First-principles data

a single Pt adatom at a B step (with a triangular microfacet) of Cu(111) / DFT-PBEsol (remark: the adatom is metastable, as it's lower once it enters or rearranges the surface) / energy at the step's foot relative to the terrace -1.104 eV
single Ir adatom at an Ti-substituted A-type step of Ir(111), with every second edge atom replaced by Ti / r2SCAN+rVV10 (remark: the added element's arrangement is assumed) / energy at the step's foot relative to the terrace -1.738 eV
a single Pt adatom at a close-packed step of Mo(110) / RPBE / energy at the step's foot relative to the terrace -0.267 eV
individual Cu adatom at the Ru(0001) B-step with triangular microfacets / RPBE / energy at the step's foot relative to the terrace -0.408 eV
lone rhodium adatom at a B step on Rh(111) whose edge has cobalt in every second site / DFT-PBEsol (remark: the added element's arrangement is assumed) / energy at the step's foot relative to the terrace -0.998 eV
lone Ag adatom at a square-microfaceted A step on Co(0001) / RPBE / energy at the step's foot relative to the terrace -0.327 eV
a single Au adatom at an A step (with a square microfacet) of Al(111) / DFT-PBEsol / energy at the step's foot relative to the terrace -0.838 eV
lone Al adatom at a square-microfaceted A step on Pt(111) / DFT-PBEsol / energy at the step's foot relative to the terrace -1.228 eV
isolated Pd adatom at a close-packed step edge of W(110) / DFT-PBEsol / energy at the step's foot relative to the terrace -0.297 eV